formula & space group & method & remark & bulk elastic modulus [GPa] \\
\hline
Hf$_2$TaIrO$_8$ (hafnium tantalum iridium oxide) & Cmm2, no. 35 & DFT-r2SCAN & - & 250 \\
Zn$_6$SnO$_8$ (zinc tin oxide) & Fm$\bar{3}$m, no. 225 & optPBE-vdW & - & 134 \\
InCu$_4$Sn intermetallic & F$\bar{4}$3m, no. 216 & PET-OMat-S (machine-learned potential) & - & 89 \\
In$_2$AlAs$_2$Sb & Cm, no. 8 & DFT-PBEsol & - & 55 \\
TaW2ReP4 & P-6m2 & DFT-PBEsol & - & 249 \\
YAu5 & P-62m & PET-OMat-S (machine-learned potential) & - & 106 \\
Mg2CdZnSe2S2 & Amm2 & MACE-MPA-0 (machine-learned potential) & - & 50 \\
RbKAuAs (rubidium potassium gold arsenide) & P2$_1$/m, no. 11 & DFT-HSE06 & - & 20 \\
FeRuIr$_6$ intermetallic & Cmmm, no. 65 & DFT-PBEsol & not the ground state & 336 \\
Zn4SeS3Br4 & P1 & PET-MAD-S 1.6+D3(BJ) (machine-learned potential) & - & 22 \\
KCuTe (potassium copper telluride) & P6$_3$/mmc, no. 194 & DFT-PBEsol & - & 33 \\
CsIn$_2$NbTe$_4$ (cesium indium niobium telluride) & I$\bar{4}$2m, no. 121 & DFT-PBEsol & - & 17 \\
ScCo$_3$Al$_2$ intermetallic & P4/mmm, no. 123 & DFT-PBEsol & - & 167 \\
GaPO$_4$ & I$\bar{4}$, no. 82 & PET-OMAD-S (machine-learned potential) & - & 24 \\
Ca$_2$CdNSb & P4/mmm, no. 123 & DFT-PBEsol & - & 68 \\
W5Pt & Cmmm & DFT-r2SCAN & - & 312 \\
TaSn$_3$S$_5$TeSe$_2$ & Pm, no. 6 & rVV10 & - & 31 \\
BaMgSe$_2$ (barium magnesium selenide) & R3m, no. 160 & DFT-PBEsol & - & 49 \\
V$_5$Pt$_3$ intermetallic & P$\bar{4}$m2, no. 115 & PET-MAD-S 1.6 (machine-learned potential) & - & 223 \\
Ca$_2$ZnO$_3$ (calcium zinc oxide) & Pnma, no. 62 & DFT-PBEsol & - & 113 \\
LaAuS2 & Pmma & DFT-HSE06 & - & 51 \\
ScHfCuZn intermetallic & P4mm, no. 99 & PET-OMAD-S (machine-learned potential) & - & 99 \\
ErPtP (erbium platinum phosphide) & F$\bar{4}$3m, no. 216 & rVV10+U & - & 107 \\
LaIrAs$_2$ (lanthanum iridium arsenide) & R$\bar{3}$m, no. 166 & DFT-r2SCAN & - & 123 \\